Formula, Space group, System, Method, Atomic volume [Å^3/atom]
C6HfNb2Ta2Ti, "P3m1, trigonal", 1/1 superlattice, DFT-PBEsol, 11